Formula & Symmetry & System & Theory & Remark & Result \\
\hline
V-Ni-Pd compound V$_2$NiPd$_5$ & I4/mmm & - & r2SCAN+rVV10 & doubtful & E$_{form}$ -0.22 eV per atom \\
cesium aluminum selenide CsAlSe$_2$ & Ama2 & - & r2SCAN meta-GGA & - & maximum zone-centre phonon frequency ω$_{max}$ of the modelled cell 444.5 cm-1 \\
NbRhSn & F-43m & +1.5% uniaxial strain along [111], other dimensions held & HSE06 hybrid DFT & - & calculated smallest direct gap 1.495 eV \\
Pt2AgAu & P2/m & +1% biaxial strain in the (001) plane & HSE06 hybrid DFT & - & mean atomic volume 16.3 Å³ per atom \\